Relaxed structures from a DFT study of these cases:
- bulk wurtzite Al0.86Sc0.14N; ordered alloy with zigzag chains of the rarer cation, stress-free
- bulk fcc Ir; stress-free
- a shorted capacitor of wurtzite Al0.86Sc0.14N (0001) between Ir(111) electrodes; 8 cation planes thick, ordered alloy with zigzag chains of the rarer cation, fcc Ir strained to fit the film, abrupt single-domain model

They can include metastable forms, forms that only their symmetry keeps from distorting, and reference structures, such as a clean host or a free molecule. Many lattices were held, and may come from another functional. Learned potentials proposed many of the starting structures, and made any amorphous part.

A periodic stack of film and electrode (48 Al, 45 Ir, 56 N and 8 Sc atoms), relaxed in r2SCAN+rVV10 with its third lattice vector free:
157
Lattice="8.3742 0 0 -4.2013 7.2682 0 2.6435 1.4368 31.2032" pbc="T T T"
N -1.051 6.073 1.841
N 5.336 1.029 1.89
N 2.436 2.213 1.874
N -0.609 3.086 1.869
N 4.824 4.149 1.884
N 1.772 5.138 1.867
N 4.037 7.217 1.965
Sc 1.855 0.314 2.405
Al 7.112 1.393 2.445
Al 3.546 5.449 2.441
Al 4.204 2.449 2.471
Al 1.165 3.458 2.466
Al -1.768 4.458 2.464
Al 0.654 6.537 2.458
N 7.052 1.488 4.333
N 3.526 5.343 4.331
N 4.188 2.415 4.359
N 1.143 3.421 4.362
N -1.797 4.51 4.359
N 0.647 6.544 4.358
N 1.936 0.35 4.537
Al 5.331 1.033 4.936
Al -0.637 3.12 4.945
Al 4.802 4.106 4.938
Al 1.767 5.118 4.945
Sc 4.106 7.232 4.911
Al 2.422 2.135 4.954
Al -1.117 6.174 4.961
N 5.329 1.028 6.84
N 2.448 2.243 6.834
N -0.604 3.065 6.843
N 4.832 4.15 6.84
N 1.787 5.157 6.838
N -1.061 6.078 6.837
N 4.033 7.215 7.037
Sc 1.872 0.341 7.373
Al 7.09 1.401 7.445
Al 4.211 2.455 7.435
Al 1.167 3.472 7.433
Al 6.61 4.451 7.435
Al 3.55 5.426 7.443
Al 0.654 6.54 7.433
N 7.035 1.498 9.32
N 4.19 2.413 9.33
N 1.14 3.423 9.335
N 6.576 4.507 9.334
N 3.524 5.32 9.319
N 0.65 6.544 9.336
N -2.255 7.625 9.498
Sc 4.108 7.23 9.831
Al 5.326 1.032 9.925
Al 2.423 2.137 9.928
Al -0.639 3.12 9.926
Al 4.806 4.1 9.926
Al 1.767 5.118 9.93
Al -1.12 6.176 9.93
N 5.328 1.027 11.83
N 2.445 2.235 11.811
N 7.769 3.062 11.825
N 4.828 4.151 11.828
N 1.786 5.159 11.824
N -1.072 6.08 11.81
N 4.025 7.211 11.945
Sc -2.361 7.602 12.346
Al 7.106 1.381 12.417
Al 4.207 2.454 12.413
Al 1.168 3.471 12.405
Al 6.61 4.449 12.413
Al 3.554 5.45 12.421
Al 0.642 6.538 12.41
N 7.071 1.463 14.303
N 4.193 2.417 14.308
N 1.148 3.427 14.301
N 6.581 4.5 14.314
N 3.539 5.361 14.313
N 0.639 6.542 14.312
N -2.294 7.618 14.476
Al 5.337 1.028 14.879
Al 2.416 2.13 14.894
Al 7.747 3.114 14.895
Al 4.812 4.109 14.899
Al 1.767 5.115 14.9
Al -1.133 6.183 14.913
Sc 4.111 7.228 14.966
N 5.346 1.024 16.772
N 2.454 2.246 16.758
N 7.784 3.051 16.792
N 4.847 4.158 16.816
N 1.787 5.152 16.797
N -1.08 6.102 16.787
N 4.017 7.194 17.184
Al 4.222 2.446 17.372
Al 6.657 4.456 17.434
Al 0.643 6.535 17.401
Al 7.065 1.415 17.487
Al 1.176 3.463 17.454
Al 3.536 5.377 17.506
Sc -2.311 7.656 17.474
Ir 4.03 7.085 19.726
Ir -0.147 4.644 19.847
Ir 5.442 4.622 19.834
Ir 4.042 2.209 19.878
Ir 6.793 2.207 19.869
Ir 1.24 2.256 19.86
Ir 2.661 4.594 19.853
Ir -1.513 7.064 19.924
Ir 1.198 7.065 19.865
Ir 2.626 1.41 22.032
Ir 5.432 1.419 22.048
Ir 8.213 1.393 21.993
Ir 4.026 3.823 22.036
Ir 6.807 3.859 22.016
Ir 2.643 6.253 21.984
Ir 5.396 6.253 21.983
Ir 1.211 3.816 22.053
Ir -0.109 6.24 22.061
Ir 2.632 3.022 24.204
Ir 5.432 3.045 24.199
Ir 8.182 3.013 24.186
Ir 1.259 5.44 24.22
Ir 4.025 5.45 24.215
Ir 6.814 5.452 24.184
Ir -0.164 7.868 24.206
Ir 2.626 7.853 24.213
Ir 5.399 7.859 24.196
Ir 6.774 2.22 26.447
Ir 9.507 2.192 26.362
Ir 4.066 2.313 26.368
Ir 2.567 4.59 26.405
Ir 8.237 4.592 26.443
Ir 5.451 4.671 26.438
Ir 4.083 7.029 26.398
Ir 6.886 6.969 26.363
Ir 1.227 7.135 26.402
Ir 2.636 1.4 28.329
Ir 2.622 6.246 28.44
Ir 5.249 1.548 28.625
Ir 1.209 3.613 28.575
Ir 6.821 3.827 28.593
Ir 3.989 4.008 28.586
Ir 0.006 6.211 28.571
Ir 5.618 6.331 28.581
Ir 3.885 8.539 28.575
N 9.661 3.022 30.606
N 3.771 4.78 30.623
N 0.786 6.007 30.611
N 6.109 6.702 30.608
N 3.371 8.006 30.63
N 4.689 1.778 30.732
N 6.832 3.846 30.678
Sc 6.779 8.678 30.967
Al 7.986 2.489 31.197
Al 5.078 3.538 31.19
Al 1.98 4.606 31.174
Al 7.424 5.534 31.19
Al 4.388 6.515 31.177
Al 1.565 7.631 31.159
